DFT results

Rb₂AgNbS₄ [Fddd] by r2SCAN+rVV10 => formation energy -1.19 eV per atom
YInSe3 [R3m] by rev-vdW-DF2 => formation energy -1.20 eV per atom
ScHf₅N₅ [C2/m] by HSE06 => calculated band gap 0.00 eV
La2Rh6P [Fm-3m], (111) surface by RPA, on RPBE's structures => adsorption energy of CO in the RPA -2.08 eV
Y2AsO [R-3m] by r2SCAN+rVV10 => density 5.97 g/cm³, energy above competing phases 261 meV/atom, cohesive energy 5.94 eV/atom, states at Fermi level 0.35 per eV per atom
Zr4Fe4Ge7 [I4/mmm] by r2SCAN => bulk modulus 135 GPa
CaNi4Sn2 [I4/mcm], (101) surface, no spin by r2SCAN => work function 3.95 eV
GeSb₂Se₄ [R3̄m] by vdW-DF-cx => formation energy -0.26 eV per atom
BiSc₆Te₅ [C2/m] by r2SCAN+rVV10 => volume 25.4 Å³ per atom
Zr₃TiO₈ [I4̄2m], nickel interstitial (Niᵢ) by the study of a defect (r2SCAN, against HSE06's band edges) => defect's formation energy in mid-gap, under the growth that favours it 1.29 eV, interstitial's formation energy in mid-gap, from its element 1.29 eV
Li₁₂Ag₆In [R3̄], (0001) surface plane by r2SCAN => surface energy 0.67 J/m²
Ba3Si4P6 [P21/m] by r2SCAN => shear modulus 34 GPa, Young's modulus 86 GPa